Computed values

Al7Ag2 [P-31m], (11-20) facet, 7.6 Å thick; SevenNet-0 (machine-learned potential); γ_surf: 0.6 J m-2
Gd2Te3 [Pnma], (100) surface, 11.9 Å film; HSE06 (remark: doubtful: it includes the strain energy of another functional's geometry); γ_surf: 0.3 J m-2
CuNi [P63/mmc], (10-10) facet, 8.6 Å thick; PBEsol; γ_surf: 2.1 J m-2
Ga5Sc4Ca [P4/mmm], (110) facet, 9.5 Å thick; PBEsol; γ_surf: 1.1 J m-2
AgPt2Ru3 [Cm], (010) facet, 4.1 Å thick; r²SCAN; γ_surf: 2.3 J m-2
NbTi [I4/mmm], (110) facet, 14.7 Å thick; PET-OMAD-S (machine-learned potential); γ_surf: 2.0 J m-2
AlCoIrHf [F-43m], (110) facet, 4.3 Å thick; r²SCAN (remark: doubtful: it includes the strain energy of another functional's geometry); γ_surf: 2.2 J m-2
SnIn2TeO8 [Cmmm], (100) facet, 10.0 Å thick; MACE-MPA-0 (machine-learned potential); γ_surf: 1.3 J m-2
WAs2 [C2/m], (010) surface, 8.2 Å film; r²SCAN; γ_surf: 1.4 J m-2
PtSbAs [P21/c], (001) facet, 9.4 Å thick; r²SCAN; γ_surf: 0.8 J m-2
GaPdLa2 [P4/mmm], (110) facet, 12.9 Å thick; r2SCAN+SOC; γ_surf: 0.8 J m-2
PdAg4Zn5 [P4/mmm], (101) surface, 12.1 Å film; r²SCAN; γ_surf: 1.2 J m-2
NaO2Cl [C2/c], (100) facet, 5.8 Å thick; r²SCAN; γ_surf: 0.2 J m-2
InSc2N3 [P4/nmm], (100) facet, 8.0 Å thick; MS-B86bl (remark: doubtful: it includes the strain energy of another functional's geometry); γ_surf: 2.4 J m-2
Zn3Sr [Pmmn], (100) facet, 10.7 Å thick; r²SCAN; γ_surf: 0.9 J m-2
Au2MgCa [R-3m], (10-10) facet, 9.4 Å thick; PET-MAD-S 1.6 (machine-learned potential); γ_surf: 0.9 J m-2
InHgCsCl6 [P312], (11-20) facet, 10.1 Å thick; HISS (remark: doubtful: it includes the strain energy of another functional's geometry); γ_surf: 0.1 J m-2
RhRuSrP2 [I-4m2], (100) facet, 3.9 Å thick; r²SCAN; γ_surf: 1.4 J m-2
Al3CuPd2La3 [P-62m], (10-10) facet, 12.5 Å thick; MACE-MPA-0 (machine-learned potential); γ_surf: 0.9 J m-2
rocksalt cerium mononitride, (110) facet, 8.8 Å thick; PET-OMat-S (machine-learned potential); γ_surf: 1.4 J m-2
NiSn [P63/mmc], (11-20) surface, 13.7 Å film; vdW-DF2 (remark: doubtful: it includes the strain energy of another functional's geometry); γ_surf: 0.9 J m-2
MnGa2O4 (manganese gallate) [C2/m], (110) facet, 8.6 Å thick; PBEsol (remark: not the ground state); γ_surf: 0.9 J m-2
SnPb3Se4 [I4/mmm], (100) facet, 9.1 Å thick; HISS (remark: doubtful: it includes the strain energy of another functional's geometry); γ_surf: 0.3 J m-2
Zr2NiCu [P21/m], (010) surface, 6.2 Å film; r²SCAN; γ_surf: 2.0 J m-2